DFT results

## monoclinic CuAl(001) on antifluorite K2Te(110), fit 2
r²SCAN+rVV10 results
shortest distance across: 2.62 Å
interface dipole: 1.65 eV

## AlAs/GaAs0.3125Sb0.6875 heterostructure (substrate: In0.25Ga0.75As(110))
HSE06 + SOC results
electron barrier from the first layer into the second: -0.0785 eV
computed first layer's gap: 1.92 eV